Simulation summary

## amorphous HfO2 on amorphous InGa3Zn2O8, O atom (bonded to 1 Al at 1.94 Å, 1 Ga at 2.10 Å and 2 Hf at 2.27 to 2.28 Å; bonded to the added Al; 0.9 Å into the amorphous InGa3Zn2O8 from the interface) at Al on Ga's site with added H (charge +1; 1.4 Å into the amorphous InGa3Zn2O8 from the interface) in a stack
DFT-HSE06 results
remark: one small model of the interface
IAO-derived net atomic charge q(O) in the ground state: -0.83 e